compound & case & functional & result \\
\hline
Si(100)-(2×1), with one OH and one H on each dimer, and every OH on the same side of the row & Zr atom (bonded to 4 Cl, and to 2 O of the surface) of intact adsorbed ZrCl4, coverage 0.85 per nm² & r²SCAN+rVV10 & shortest Zr-Cl bond distance 2.36 Å; longest Zr-Cl bond distance 2.40 Å; distance from Zr to the nearest surface O atom 2.39 Å; d$_{max}$(Zr–O_surf) 2.42 Å; z − z(top heavy atom of the adsorbate-free surface) 1.5 Å \\
clean Cu(111) & Zr atom (bonded to 4 Cl, and to 5 Cu of the surface) of intact adsorbed ZrCl4, coverage 1.14 × 10¹⁴ cm⁻² & r²SCAN+rVV10 & shortest Zr-Cl bond distance 2.47 Å; longest Zr-Cl bond distance 2.48 Å; distance from Zr to the nearest surface Cu atom 2.43 Å; d$_{max}$(Zr–Cu_surf) 3.26 Å; z − z(top heavy atom of the adsorbate-free surface) 2.2 Å \\